DFT results

Within r²SCAN+rVV10, an N atom (bonded to H and 2 C, and to Co of the surface) of intact adsorbed HNMe2 on clean Co(0001) surface (adsorbate coverage of 1.19 per nm²) is found to have a N–H bond length of 1.02 Å, a N–C bond length of 1.47 Å, a bond length between adsorbate N and surface Co of 2.12 Å and a height above the topmost non-hydrogen atom of the adsorbate-free surface of 2.3 Å.
An N atom (bonded to H and 2 C, and to Al of the surface) of intact adsorbed HNEtMe on bare (0001) surface of α-Al2O3 (adsorbate coverage of 0.73 per nm²) was studied in r²SCAN+rVV10, where its N–H bond length equals 1.02 Å, its shortest N–C bond length equals 1.48 Å, its N-C bond length (max) equals 1.49 Å, its bond length between adsorbate N and surface Al equals 1.97 Å and its height above the topmost non-hydrogen atom of the adsorbate-free surface equals 2.3 Å.